Simulation summary

bilayer of CdI2-prototype PbBr2 with antiparallel layers sliding from the AbC AcB to the AbC BaC stacking, sites lettered from the bottom, anions in capitals by LDA (remark: not checked against measurements) → energy per unit length of a shear soliton (FK model) 0.376 eV/nm, tensile domain wall energy (Frenkel-Kontorova model) 0.623 eV/nm, domain wall width w_tensile (FK model) 3.30 nm
two WSSe layers sliding from AbA BcB to AbA CaC stacking, the top one S-W-Se and the bottom one Se-W-S from below, under a vertical pressure of 2 GPa, sites lettered from the bottom, anions in capitals by rev-vdW-DF2 (remark: not checked against measurements; sensitive to the choice of valence shells) → energy per unit length of a shear soliton (FK model) 1.310 eV/nm, tensile domain wall energy (Frenkel-Kontorova model) 2.062 eV/nm, domain wall width w_tensile (FK model) 4.83 nm
antiparallel CdBr2 bilayer undergoing an interlayer translation from the AbC AcB to the AbC BaC registry, sites lettered from the bottom, anions in capitals by LDA (remark: not checked against measurements) → energy per unit length of a shear soliton (FK model) 0.398 eV/nm, tensile domain wall energy (Frenkel-Kontorova model) 0.680 eV/nm, domain wall width w_tensile (FK model) 5.03 nm
a bilayer of PtSSe (Se-Pt-S from the bottom) on PtSSe (S-Pt-Se from the bottom) sliding from AbC AcB to AbC BaC stacking, sites lettered from the bottom, anions in capitals by r²SCAN+rVV10 (remark: not checked against measurements) → energy per unit length of a shear soliton (FK model) 0.836 eV/nm, tensile domain wall energy (Frenkel-Kontorova model) 1.385 eV/nm, domain wall width w_tensile (FK model) 5.70 nm